Simulation summary

CdIn$_{2}$GeN$_{4}$ (I-42m, No. 121) / a search for surface states (r2SCAN) (remark: may differ on a face or cut of like energy) / calculated energy depth to which empty surface states extend into the bandgap 0.00 eV / calculated band gap narrowing due to occupied surface states 0.16 eV / calculated energy range of the band gap covered by surface states 0.16 eV
BaPbS$_{2}$ (R-3m, No. 166) / a search for surface states (r2SCAN+rVV10) (remark: may differ on a face or cut of like energy) / calculated energy depth to which empty surface states extend into the bandgap 0.00 eV / calculated band gap narrowing due to occupied surface states 0.00 eV / calculated energy range of the band gap covered by surface states 0.00 eV
Sr$_{3}$(BO$_{3}$)As (P6$_{3}$/mmc, No. 194) / a search for surface states (r2SCAN) (remark: may differ on a face or cut of like energy) / calculated energy depth to which empty surface states extend into the bandgap 1.32 eV / calculated band gap narrowing due to occupied surface states 0.30 eV / calculated energy range of the band gap covered by surface states 1.63 eV
Mg$_{3}$In$_{2}$AlP$_{3}$Se$_{2}$S (Pmc2$_{1}$, No. 26) / a search for surface states (r2SCAN+rVV10) / calculated energy depth to which empty surface states extend into the bandgap 0.00 eV / calculated band gap narrowing due to occupied surface states 0.00 eV / calculated energy range of the band gap covered by surface states 0.00 eV
Be$_{2}$Si$_{2}$As$_{3}$P (C2, No. 5) / a search for surface states (r2SCAN) (remark: may differ on a face or cut of like energy) / calculated energy depth to which empty surface states extend into the bandgap 0.67 eV / calculated band gap narrowing due to occupied surface states 0.00 eV / calculated energy range of the band gap covered by surface states 0.67 eV
CaNdGa$_{3}$O$_{7}$ (P2$_{1}$, No. 4) / a search for surface states (r2SCAN) (remark: may differ on a face or cut of like energy; 4f levels left out) / calculated energy depth to which empty surface states extend into the bandgap 0.00 eV / calculated band gap narrowing due to occupied surface states 1.57 eV / calculated energy range of the band gap covered by surface states 1.57 eV
Si / a search for surface states (r2SCAN) / calculated energy depth to which empty surface states extend into the bandgap 0.46 eV / calculated band gap narrowing due to occupied surface states 0.01 eV / calculated energy range of the band gap covered by surface states 0.47 eV
rock salt GaN / a search for surface states (r2SCAN) / calculated energy depth to which empty surface states extend into the bandgap 0.52 eV / calculated band gap narrowing due to occupied surface states 0.05 eV / calculated energy range of the band gap covered by surface states 0.57 eV
Be2Ga5P5Se2 (R3m) / a search for surface states (r2SCAN) (remark: may differ on a face or cut of like energy) / calculated energy depth to which empty surface states extend into the bandgap 0.48 eV / calculated band gap narrowing due to occupied surface states 0.00 eV / calculated energy range of the band gap covered by surface states 0.48 eV
Cu2MgSiTe4 (I-42m) / a search for surface states (r2SCAN+rVV10) / calculated energy depth to which empty surface states extend into the bandgap 0.03 eV / calculated band gap narrowing due to occupied surface states 0.00 eV / calculated energy range of the band gap covered by surface states 0.03 eV